{"formula": "wurtzite AlN", "sg": "P63mc", "case": "Ba on Al's site, charge -1", "xc": "DFT (r2SCAN)", "distance from Ba to N (the 3 nearest N) [Å]": 2.39, "stretching force constant between Ba and N (the 3 nearest N) [eV/Å²]": 8.2, "distance from Ba to N (the 4th nearest N) [Å]": 2.48, "stretching force constant between Ba and N (the 4th nearest N) [eV/Å²]": 6.5}